BaInAlTe4 (P4/nbm) by RS-DDH -> calculated band gap 1.71 eV
Hf4ZrC5 (I4/m), (001) surface plane, film 9.2 angstroms in thickness by DFT-PBEsol -> calculated band gap 0.00 eV
Sb2AsSe2 (C2/m), sheet, 1 layer by PBEsol+D3(BJ) -> calculated band gap 0.72 eV
BaSrTe2 (R3m), (11-20) surface plane, film 7.0 angstroms in thickness by hybrid DFT (HSE06) -> calculated band gap 2.36 eV
MgV4GaC2 (P-6m2), (11-20) surface plane, film 4.4 angstroms in thickness by hybrid DFT (HSE06) -> calculated band gap 0.00 eV
Fe6Ga (R-3m), (0001) surface plane, film 11.4 angstroms in thickness by hybrid DFT (HSE06) -> calculated band gap 0.00 eV
rock-salt LaN (Fm-3m) by hybrid DFT (HSE06) -> calculated band gap 0.73 eV
Ti4CoBi2 (I4/mcm), (101) surface plane, film 10.9 angstroms in thickness by DFT (r2SCAN) -> calculated band gap 0.00 eV
AlNbO4 (C2/c), (010) surface plane, film 5.0 angstroms in thickness by hybrid DFT (HSE06) -> calculated band gap 4.90 eV
CaPdCd (Pnma), (100) surface, 10.8 Å film by DFT (LDA) -> calculated band gap 0.00 eV
ScIBr (P21/m) by r2SCAN+D3(BJ)-ATM -> calculated band gap 0.00 eV
LaCoNiAs2, slab model of the (100) surface, around 8 angstroms thick, outermost lanthanum swapped out for praseodymium by PBEsol+DMFT (remark: 4f levels left out) -> calculated band gap 0.00 eV
PbClI (P3m1), 2D sheet, thickness 1 layer by HSE12 -> calculated band gap 4.06 eV
HgZnSSe (P2221), (110) surface, 16.3 Å film by HISS -> calculated band gap 2.11 eV
TiPtSe3Te (Cm) by DFT (r2SCAN) -> calculated band gap 0.00 eV
Al4AsPSb2 (C2) by GW (G₀W₀@r2SCAN) -> calculated band gap 1.82 eV